{"formula": "LiAg3Ru2O6", "sg": "C2/m, monoclinic", "case": "(010) surface, 4.4 Å thick film", "xc": "r2SCAN+rVV10", "electron affinity [eV]": 5.62}
{"formula": "Na2Li2SrP2", "sg": "R-3m, rhombohedral", "case": "(11-20) surface, 8.8 Å thick film", "xc": "DFT-r2SCAN", "electron affinity [eV]": 2.28}
{"formula": "Ag2CdSiS4", "sg": "I-42m", "case": "(100) surface, 8.3 Å film", "xc": "SCAN+rVV10", "electron affinity [eV]": 5.55}
{"formula": "Pb5S2SeTe2", "sg": "Imm2, orthorhombic", "case": "(010) surface, 9.3 Å thick film", "xc": "DFT-PBEsol", "electron affinity [eV]": 3.76}
{"formula": "ZrS2", "sg": "R-3m, rhombohedral", "case": "two-dimensional structure, thickness of 3 layers", "xc": "HSE06+D3", "electron affinity [eV]": 5.18}
{"formula": "RbIO2F2", "sg": "Pca2_1, orthorhombic", "case": "(100) surface, 8.4 Å thick film", "xc": "r2SCAN+rVV10", "electron affinity [eV]": 2.11}
{"formula": "SrYSe2F", "sg": "P4/nmm, tetragonal", "case": "(101) surface, 7.8 Å thick film", "xc": "HSE03", "electron affinity [eV]": 2.51}
{"formula": "Ag2HgI4", "sg": "I-42m, tetragonal", "case": "(101) surface, 17.0 Å thick film", "xc": "DFT-PBEsol", "electron affinity [eV]": 4.39}